Simulation summary

Crystal	Case	Functional	Remark	Result
amorphous InGaZnO₄ with a low mass density of 5.24 g cm⁻³	Zn atom (bonded to 4 O at 1.94 to 2.03 Å), quenched structure 2, no defects	r²SCAN	such values missed their lab check; a learned potential made the glass	quadrupole coupling C_Q of ⁶⁷Zn 38.3 MHz; field-gradient asymmetry η 0.33
low quartz (silica)	platinum interstitial (Ptᵢ), charge -1, spin 1/2, about C1 symmetry, nucleus: O with 2 Si at 1.60 to 1.86 Å and 1 Pt at 2.35 Å, 2.35 Å from the atom with the most spin	PBEsol on HSE06 geometries	this charge is never the stable one	isotropic ¹⁷O hyperfine coupling a -93.3 MHz; axial ¹⁷O hyperfine coupling b (A∥ = a + 2b) -31.7 MHz; quadrupole coupling eQVzz/h of ¹⁷O 3.98 MHz; net spin on the atom (in its Voronoi cell) 0.197 electrons